Calculated properties

Compound; Space group; System; Theory; Remark; Result
Sr4Sn3Si; Pmm2; -3% uniaxial strain along [001]; GGA-PBEsol; -; "density of states within about 0.2 eV of the Fermi energy 0.414 states/eV per atom; E_strained − E_unstrained 5.932 meV/atom; uniaxial stress (+ tensile, − compressive) -2.064 GPa"
ZrSeTe; P2_1/m; external pressure of 2 GPa; r2SCAN+rVV10; -; density of states within about 0.2 eV of the Fermi energy 0.145 states/eV per atom
RhCuIn3; I4mm; -; BEEF-vdW; -; density of states within about 0.2 eV of the Fermi energy 0.434 states/eV per atom
PtMo2Se2Te4; P-6m2; under biaxial strain of -1% in the (0001) plane; HSE; -; density of states within about 0.2 eV of the Fermi energy 0.253 states/eV per atom
ordered ScSi1.5Ge0.5; Pm; -; GGA-PBEsol; doubtful: it relaxed to a cell whose proportions differ from the given one's by over 8%; density of states within about 0.2 eV of the Fermi energy 0.353 states/eV per atom
Hf4AuZnC2; P-6m2; -; TM; -; density of states within about 0.2 eV of the Fermi energy 0.575 states/eV per atom
KBiN2; Fd-3m; -; WC; -; density of states within about 0.2 eV of the Fermi energy 0.881 states/eV per atom
Cs2MgPbP2; P-4m2; constrained to the Cs2MgCdP2 lattice; r²SCAN; -; density of states within about 0.2 eV of the Fermi energy 0.166 states/eV per atom
hexagonal close-packed platinum; -; -; r²SCAN; doubtful; density of states within about 0.2 eV of the Fermi energy 1.660 states/eV per atom
La4Ag3Au; P4/mmm; at 4 GPa; LAK; -; density of states within about 0.2 eV of the Fermi energy 0.964 states/eV per atom
TiNb6Ge; Amm2; -; r²SCAN; -; density of states within about 0.2 eV of the Fermi energy 1.027 states/eV per atom
VMoB2; Amm2; -; r²SCAN; -; "density of states within about 0.2 eV of the Fermi energy 0.439 states/eV per atom; mean magnitude of the group velocity on the Fermi surface 4.633 10⁵ m/s"
Hf2Si; I4/mcm; -; MN12-SX; -; density of states within about 0.2 eV of the Fermi energy 0.282 states/eV per atom
rock-salt gallium monophosphide; Fm-3m; -; GGA-PBEsol; -; "density of states within about 0.2 eV of the Fermi energy 0.522 states/eV per atom; mean magnitude of the group velocity on the Fermi surface 8.331 10⁵ m/s"
YRu2GaC; Cmcm; -; rVV10; -; density of states within about 0.2 eV of the Fermi energy 0.852 states/eV per atom
Sc4RhCo2Hg; R-3m; biaxially strained by +2.4% in the (0001) plane, cell otherwise fixed; HSE12; -; "density of states within about 0.2 eV of the Fermi energy 0.284 states/eV per atom; spin polarisation near the Fermi level 23.50 %; largest atomic spin magnetic moment 1.901 μB"
TiZrNiSi3; Amm2; -; r²SCAN; -; density of states within about 0.2 eV of the Fermi energy 0.529 states/eV per atom
NbMoN2; R-3m; external pressure of 3 GPa; r2SCAN+rVV10; -; "density of states within about 0.2 eV of the Fermi energy 0.663 states/eV per atom; mean magnitude of the group velocity on the Fermi surface 5.305 10⁵ m/s"
Ag9Cu; P4/m; under biaxial strain of -1.5% in the (100) plane; AM05; -; density of states within about 0.2 eV of the Fermi energy 0.264 states/eV per atom
ordered Rb0.5K0.5CuF3; I422; external pressure of 4 GPa; MS0; -; "density of states within about 0.2 eV of the Fermi energy 0.335 states/eV per atom; largest atomic spin magnetic moment 0.000 μB"
HgTe (mercury(II) telluride); P6_3/mmc; external pressure of 2 GPa; vdW-DF2; -; "density of states within about 0.2 eV of the Fermi energy 0.613 states/eV per atom; mean magnitude of the group velocity on the Fermi surface 2.981 10⁵ m/s"
NbPt; P2/m; -; mBEEF; -; density of states within about 0.2 eV of the Fermi energy 0.500 states/eV per atom
Ti2W2Co2NiPt; Cmmm; -0.5% biaxial strain in the (001) plane; r²SCAN; -; "density of states within about 0.2 eV of the Fermi energy 0.890 states/eV per atom; E_strained − E_unstrained 0.599 meV/atom; avg. in-plane stress (+ = tension) -1.340 GPa"
CrPt2Sn; Fm-3m; -; HSE; not the ground state; "density of states within about 0.2 eV of the Fermi energy 0.382 states/eV per atom; spin polarisation near the Fermi level 15.09 %; largest atomic spin magnetic moment 3.846 μB"